DFT results

At the rev-vdW-DF2 level, the dissociation of adsorbed AlH(acac) into adsorbed AlH and adsorbed acac on Al/Ru-terminated RuAl(110) (acac: acetylacetonate) (remark: DFT didn't follow the whole path) shows an Al-O bond length in the transition state (breaking bond) of 1.89 Å, a magnitude of the imaginary frequency at the transition state in the rigid-slab approximation of 136 1/cm, a q_ads(TS), net Bader charge of -0.32 e and a ΔE_ZPE‡ for the forward reaction of -0.09 eV.